Calculated properties

Q: What does transition-state theory on HSE06-D3(BJ)//r2SCAN+rVV10 with a ωB97M-V cluster correction give for the reaction GeCl2(g) + H* → GeHCl2* (insertion in a surface bond) at a surface Si atom on H-saturated Si(001)-(2×1) surface (periodic cell with a 2.36 nm² cross section) (remark: not checked against measurements)?
A: The log10 of the rate constant of crossing the barrier in s⁻¹ (from the adsorbed state, 800 °C) is 6.4 and the log10 of the rate constant of crossing the barrier in s⁻¹ (from the adsorbed state, 1000 °C) is 7.4.

Task: estimate the transition-state theory on r2SCAN+rVV10 result for RuO4 adsorbed on a full inhibitor layer of butyl(dimethylamino)dimethylsilane (bound by SiMe2(nBu)(NMe2) + H* → SiC6H15* + C2H7N; 0.7 per nm²) on model SiOCH: methylated a-SiO2, 2.8 Si-CH3 nm⁻², 1.4 OH nm⁻² (1.45 nm² supercell, gas pressure 10 Pa) (remark: not checked against measurements; one patch of a glass that a learned potential made; the slab may have a lower form; with estimated vibrations).
Answer: log10 of the equilibrium fractional coverage by the intact molecule, ignoring reactions (250 °C) -7.3

Task: estimate the B3LYP-D4/C-PCM with no outer waters result for aqueous [In(C5HF6O2)(H2O)4]²⁺ (octahedral, singlet, ligand bound by 2 carbonyl O; ligand, in any protonation state: hexafluoroacetylacetonate).
Answer: highest harmonic wavenumber 3790 cm-1

Q: What does r2SCAN molecular dynamics give for the recoil ejection of Ge from the surface of bare Ge(100), with buckled dimers (p(2×2)) (kick along the outward normal to the Ge atom, which has 3 Ge-Ge bonds to the surface and is outermost, 1.28 nm² cell at 0 K, one trajectory after a recoil of 6.674 eV)?
A: The rise of the Ge (at 13.92 fs) is 0.57 Å, the rise of the Ge (at 25.88 fs) is 1.02 Å, the rise of the Ge (at 42.75 fs) is 1.55 Å, the rise of the Ge (at 63.22 fs) is 2.07 Å, the rise of the Ge (at 82.89 fs) is 2.51 Å and the rise of the Ge (at 109.53 fs) is 3.01 Å.

Task: estimate the r2SCAN with semicore states result for an O atom (bonded to 1 In and 4 Zn at 2.00 to 2.34 Å) in amorphous In-Zn oxide (In:Zn = 1:3) (defect-free, quenched sample 2) (remark: such values missed their lab check; a learned potential made the glass).
Answer: quadrupole coupling C_Q of ¹⁷O 2.38 MHz

Q: What does r2SCAN+rVV10//rev-vdW-DF2 give for scission of surface-bound CH2CH(O)CHCH into surface-bound CH2CHO and C2H2 on Mo(110) (remark: not checked against measurements)?
A: The reaction energy (each species adsorbed separately) is -1.12 eV.

Task: estimate the HSE06+D3(BJ)//r2SCAN+rVV10 result for a 4-atom Cu cluster on bare wurtzite ZnO(10-10) (lowest form found, unreacted with the surface) (remark: the same calculation in r2SCAN+rVV10 missed its lab check; the flat form isn't level).
Answer: binding energy per atom against isolated adatoms (positive if bound) 0.78 eV, binding energy per atom against free atoms (positive if bound) 2.45 eV and energy to split into adsorbed clusters of 2 and 2 atoms 0.80 eV

Q: What does HSE06 on r2SCAN geometries give for P on Te's site at the coherent twin boundary on (111) in CdTe (F-43m) (a rotation twin, charge -1) (remark: not checked against measurements)?
A: The segregation energy (on the site nearest the fault plane, negative if bound, from the side of the polar fault on which the guest's energy is lower) is 0.016 eV and the segregation energy (on the lowest site near the fault, negative if bound, from the side of the polar fault on which the guest's energy is lower) is 0.007 eV.

Q: What does CCSD(T)//ωB97X-D3(BJ) give for AlHCl → AlH + Cl (gas phase) (remark: not checked against measurements)?
A: The bond dissociation energy at 0 K is 3.59 eV.

Task: estimate the DD-PBE0 result for the fluorine-on-oxygen substitutional defect in InGaZnO4 (amorphous, 270 K/ps cooling) (O position, pre-defect bond distances (Å): 1.83 (Ga), 2.02 (Zn), 2.14 (In), 2.21 (In), EC − EF = 0, ref. ½F2 and ½O2) (remark: a learned potential made the glass; not checked against measurements; one site in one model; includes a lasting rearrangement of the glass).
Answer: formation energy (charge -1) 0.75 eV

Q: What does rev-vdW-DF2 give for CN* → C* + N* on Al/Sc-terminated Al3Sc(111) (remark: not checked against measurements; the surface itself rearranges; an adsorbed atom has sunk below the surface)?
A: The reaction energy (each species adsorbed separately) is -0.87 eV.

Task: estimate the optB88-vdW//rev-vdW-DF2 result for Ti(CH3)Cl adsorbed on the N/Ti-terminated TiN(100) surface (remark: the same calculation in rev-vdW-DF2 missed its lab check).
Answer: formation energy (against Ti(s), CH4(g), HCl(g) and H2(g)) -1.63 eV